Simulation summary

formula & space group & system & theory & density of states within about 0.4 eV of the Fermi level [states/eV per atom] \\
\hline
TaWMo5 & I4mm & Hf substituting for Mo (site 1 of 5), 1 in 25 & r2SCAN+D3(BJ) & 0.474 \\
Sr₄ZnIn & P4/mmm & neutral interstitial B atom, 24-atom cell & HSEsol & 0.650 \\
A15 Mo₃Ge & - & Nb-on-Ge substitution, 12.5% Nb & DFT-r2SCAN & 0.535 \\
iridium monoboride & P6₃/mmc & - & DFT-HSE06 & 0.106 \\